Computed values

Cu3CoS4 [P-43m] was studied in r²SCAN, where its mean Bader charge (Cu) equals 0.61 e, its mean Bader charge (Co) equals 0.81 e and its mean Bader charge (S) equals -0.66 e. The 237Np Mössbauer spectrum of CsAgNpBr5 [C2/c] was studied in r²SCAN, where its isomer shift against NpAl2 (Np) equals 29 mm/s. NbCo [Pnma, #62] was studied in r²SCAN, where its formation energy equals -0.06 eV per atom. Li3(TeO3)(OH) [P21/m, #11] was studied in r2SCAN+rVV10, where its mean Bader charge (Li) equals 0.89 e, its mean Bader charge (H) equals 0.54 e, its mean Bader charge (Te) equals 2.28 e and its mean Bader charge (O) equals -1.38 e. Within r²SCAN, Ba2NbN3 [Cmce] is found to have an electron density of states mass of 1.1 m_e, an effective density of conduction states at 300 K of 2.8e+19 per cm³, a distance to the next conduction band of 0.18 eV, a hole mass of 1.6 m_e, a hole density of states mass of 2.7 m_e and an effective density of valence states at 300 K of 1.1e+20 per cm³. Within r2SCAN+rVV10, Cs2RuCl6 [Fm-3m, #225] is found to have a mean Bader basin volume (Cs) of 34.6 Å³, a mean Bader basin volume (Ru) of 12.5 Å³ and a mean Bader basin volume (Cl) of 29.3 Å³. Within r²SCAN, Pd15AuSn4 [P4/mmm, #123] is found to have an absorption of a small sphere in water (400 to 700 nm) of 15 μm²/μm³ and an absorption of a small sphere in water (700 to 1350 nm) of 3.7 μm²/μm³. Rb3MnH8 [P63mc, #186] was studied in r²SCAN, where its formation energy equals -0.17 eV per atom.